crystal; case; method; remark; result
low-cristobalite SiO2(101) (single-silanol coverage: 4.9 nm⁻²); "band of the Si-O stretch of O bonded to Hf and Si (mixed with the Hf-O stretch of O bonded to Hf and Si; one mode per cell) at the reacting site before the step O-HfCl2(OH)* + H2O → O-HfCl(OH)2* + HCl (earlier: HfCl4 binds at O-H and loses Cl as HCl, then H2O replaces the grafted group's Cl with OH, releasing HCl), 1.6 nm² cell"; rev-vdW-DF2; such values missed their lab check in r2SCAN+rVV10; harmonic wavenumber 983 cm-1
H-saturated Si(100)-2×1 (two H per dimer, one on each Si); "band of the C-N stretch of N bonded to C and Mo (mixed with the Mo-N stretch of N bonded to C and Mo; the 3rd highest in wavenumber of 3 such; 2 modes per cell) at the reacting site after the step Si-H* + Mo(NtBu)2(NMe2)2 → Si-Mo(NtBu)2(NMe2)* + HNMe2, 1.2 nm² cell"; r2SCAN+rVV10; the product may have lower forms; "harmonic wavenumber (intensity-weighted mean) 600 cm-1; harmonic wavenumber with D in place of H 546 cm-1"
bare Mo(110); "band of the antisymmetric deformation of CH3 bonded to two Mo and Pt (mixed with the antisymmetric deformation of CH3 bonded to Pt; the higher in wavenumber of 2 such; one mode per cell) at the reacting site after the step Pt(MeCp)Me3 → Pt(MeCp)Me2* + Me*, 1.1 nm² cell"; DFT-PBEsol; "such values missed their lab check in r2SCAN+rVV10; other bonds also changed, which the equation doesn't show; the product may have lower forms"; harmonic wavenumber 1363 cm-1
hydroxylated (-111) face of monoclinic-phase HfO2 with singly coordinated OH at 2.3 nm⁻² and bridging OH at 2.3 nm⁻²; band of the symmetric Mo-O stretch of O bonded to Hf and Mo (one mode per cell) at the reacting site after the step O-MoO2Cl* + H2O → O-MoO2(OH)* + HCl (earlier: MoO2Cl2 binds at O-H and loses Cl as HCl), 1.3 nm² cell; DFT-PBEsol; "such values missed their lab check in r2SCAN+rVV10; the product may have lower forms"; harmonic wavenumber 865 cm-1
Ru(0001) with no preadsorbed species; "band of the C-H stretch of CH3 bonded to N (the 2nd highest in wavenumber of 4 such; 4 modes per cell) at the reacting site after the step Ti(NMe2)4 → Ti(NMe2)3* + NMe2*, 1.0 nm² cell"; rev-vdW-DF2; "such values missed their lab check in r2SCAN+rVV10; the product may have lower forms"; harmonic wavenumber (intensity-weighted mean) 2881 cm-1
β-Si3N4(10-10) functionalized with NH2 at 4.5/nm² and NH at 4.5/nm²; band of the symmetric N-H stretch of hydrogen-bonded NH2 bonded to Si (2 modes per cell) at the reacting site before the step N-H* + SiMe3(NMe2) → N-SiMe3* + HNMe2, 1.3 nm² cell; rev-vdW-DF2; such values missed their lab check in r2SCAN+rVV10; harmonic wavenumber (intensity-weighted mean) 3307 cm-1